DFT results

HfN in Fm-3m, free-standing 1.12 nm thick (110) film, 7 atomic layers by DFT-r2SCAN (remark: not checked against measurements; magnetic here, unlike the bulk, perhaps spuriously) -> E − E_bulk per atom at 0 K 0.354 eV per atom, excess energy normalized by the nominal surface area at 0 K 2.76 J m⁻²
tantalum carbide (TaC) in Fm-3m, #225, isolated [100] nanowire with a diameter of 1.01 nm, made, 32 atoms per repeat, as Ta16C16 by PBEsol on rescaled r2SCAN geometries (remark: not checked against measurements) -> E − E_bulk per atom at 0 K 0.636 eV per atom, excess energy normalized by the nominal surface area at 0 K 2.33 J m⁻²
TiSi2 in Cmcm, free-standing 0.71 nm thick (001) film, 4 atomic layers by RPBE on rescaled r2SCAN geometries (remark: not checked against measurements) -> E − E_bulk per atom at 0 K 0.370 eV per atom, excess energy normalized by the nominal surface area at 0 K 1.46 J m⁻²
Mo3Si in Pm-3n, free-standing 0.18 nm thick (100) film, 1 atomic layer, both faces Mo/Si-terminated by DFT-r2SCAN (remark: not checked against measurements; partly reconstructed from the ideal cut; magnetic here, unlike the bulk, perhaps spuriously) -> E − E_bulk per atom (0 K, μ of excess atoms set to that of diamond-cubic Si) 2.665 eV per atom, surface energy per nominal area at 0 K (excess atoms referenced to diamond-cubic Si) 2.68 J m⁻²
Al in Fm-3m, free-standing 2.41 nm diameter [111] nanowire, 199 atoms per repeat by DFT-r2SCAN (remark: not checked against measurements) -> E − E_bulk per atom at 0 K 0.186 eV per atom, excess energy normalized by the nominal surface area at 0 K 1.14 J m⁻²
osmium monosilicide (OsSi) in Pm-3m, #221, isolated [100] nanowire with a diameter of 0.47 nm, made, 4 atoms per repeat, as Os2Si2 by PBEsol on rescaled r2SCAN geometries (remark: not checked against measurements; run without spin, though it may be magnetic) -> E − E_bulk per atom at 0 K 2.095 eV per atom, excess energy normalized by the nominal surface area at 0 K 3.10 J m⁻²
vanadium disilicide (VSi2) in P6222, #180, free-standing (0001) slab, 1.9 nm thick,, 9 atomic layers by DFT-r2SCAN (remark: not checked against measurements; magnetic here, unlike the bulk, perhaps spuriously) -> E − E_bulk per atom at 0 K 0.171 eV per atom, excess energy normalized by the nominal surface area at 0 K 2.08 J m⁻²
triniobium aluminide (Nb3Al) in Pm-3n, #223, free-standing (100) slab, 0.98 nm thick,, 7 atomic layers, both faces Al/Nb-terminated by PBEsol on rescaled r2SCAN geometries (remark: not checked against measurements) -> energy per atom relative to the bulk crystal at 0 K (excess atoms referenced to Al metal) 0.467 eV per atom, excess energy normalised by nominal surface area (T = 0 K, extra atoms referred to aluminum metal) 2.11 J m⁻²